At the LAK level, ordered InP0.8As0.2 [R3m, #160] (remark: doubtful: it includes the strain energy of another functional's geometry) shows a ΔE_f of -0.4 eV per atom.
At the PET-OMat-S (machine-learned potential) level, ordered In0.625Al0.375P0.25Sb0.75 [Pm, #6] shows a ΔE_f of -0.1 eV per atom.
At the MACE-MPA-0 (machine-learned potential) level, Ti2TaRuO8 [Immm, #71] shows a ΔE_f of -2.6 eV per atom.
At the MACE-MPA-0 (machine-learned potential) level, Si12C10SnGe [Amm2] shows a ΔE_f of 0.0 eV per atom.